DFT results

orthorhombic Ag5CuSn2 (space group Pmm2, orthorhombic) by WC (remark: doubtful: it includes the strain energy of another functional's geometry) => enthalpy of formation 0.01 eV per atom
BaSrHfNbO6 (space group P42/mmc) by PBE => enthalpy of formation -3.10 eV per atom
cubic Ba2AsTaO6 (space group Fm-3m, cubic) by PBE => enthalpy of formation -2.50 eV per atom
orthorhombic Nb6BC3 (space group Amm2, orthorhombic) by LDA (remark: doubtful: it includes the strain energy of another functional's geometry) => enthalpy of formation -0.34 eV per atom
rhombohedral SmYO2F2 (space group R3m, rhombohedral) by PBEsol => enthalpy of formation -3.73 eV per atom
cubic Cs2VPbCl6 (space group Fm-3m, cubic) by LAK (remark: doubtful: it includes the strain energy of another functional's geometry) => enthalpy of formation -2.00 eV per atom
AsGaB2N4 (space group Pm) by LDA => enthalpy of formation -0.39 eV per atom
monoclinic Ta2S5 (space group C2/m, monoclinic) by PBEsol => enthalpy of formation -0.67 eV per atom
Pb3Zr2TiO9 (space group Amm2) by r2SCAN => enthalpy of formation -2.65 eV per atom
tetragonal HfNbCN (space group P4/mmm, tetragonal) by SevenNet-l3i5 (machine-learned potential) => enthalpy of formation -1.16 eV per atom
orthorhombic FeBi (space group Cmcm, orthorhombic) by PBE (remark: not the ground state) => enthalpy of formation 0.39 eV per atom
orthorhombic Ge7C (space group Amm2, orthorhombic) by rev-vdW-DF2 (remark: doubtful: it includes the strain energy of another functional's geometry) => enthalpy of formation 0.40 eV per atom
orthorhombic Hf2CoNi3Si4 (space group C222, orthorhombic) by PBEsol => enthalpy of formation -0.81 eV per atom
cubic ordered CaTe0.75Se0.25 (space group Pm-3m, cubic) by RPBE (remark: doubtful: it includes the strain energy of another functional's geometry) => enthalpy of formation -1.66 eV per atom
Pd2Pt2SeSTe2 (space group P3m1) by PBE => enthalpy of formation -0.20 eV per atom
tetragonal Au2Cu2InSb (space group I4mm, tetragonal) by PBEsol => enthalpy of formation -0.09 eV per atom
tetragonal ordered Cd0.5Hg0.5Te (space group P-4m2, tetragonal) by PBEsol => enthalpy of formation -0.24 eV per atom
In2AsSb (space group Pmm2) by PBEsol => enthalpy of formation -0.11 eV per atom
cubic perovskite PbSnO3 by SCAN => enthalpy of formation -1.53 eV per atom
tetragonal TaNbWC3 (space group I4mm, tetragonal) by rev-vdW-DF2 (remark: doubtful: it includes the strain energy of another functional's geometry) => enthalpy of formation -0.39 eV per atom
rhombohedral PbB2SiO6 (space group R-3, rhombohedral) by SevenNet-0 (machine-learned potential) => enthalpy of formation -2.26 eV per atom
orthorhombic CuPb2Sn2 (space group Ccc2, orthorhombic) by PBEsol => enthalpy of formation 0.05 eV per atom
Bi5Sb3Te12 (space group Pm) by r2SCAN+rVV10 (remark: doubtful: it includes the strain energy of another functional's geometry) => enthalpy of formation -0.17 eV per atom
trigonal LaBiSc2O6 (space group P-3m1, trigonal) by vdW-DF2 (remark: doubtful: it includes the strain energy of another functional's geometry) => enthalpy of formation -3.22 eV per atom